[revTPSS] monoclinic AuCu₃Sn₄ [No. 10] (remark: doubtful: the k-mesh, or the interpolation on it, may be too coarse): density of states within about 0.2 eV of the Fermi level = 0.319 states/eV per atom